Simulation summary

DFT (r2SCAN) predicts that an O atom (bonded to 2 Ga and 1 Zn; 2.97 Å from the defect) at an O vacancy (charge +2; the missing O was bonded to 2 Ga and 2 Zn; nearest metals Zn at 1.8 Å, Zn at 2.5 Å, Ga at 2.5 Å, Ga at 2.6 Å and Zn at 3.5 Å) in amorphous InGaZnO4 of low density (5.24 g/cm³) (remark: not checked against measurements; a learned potential made the glass; includes a lasting rearrangement of the glass; without the cell's charged background, about 0.2 eV higher per unit of positive charge; with the core hole its sign may differ) has an initial-state O 1s binding-energy shift (relative to its element's mean in the defect-free film) of 0.19 eV and an initial-state O 1s binding-energy shift (relative to the same atom without the defect) of -0.20 eV.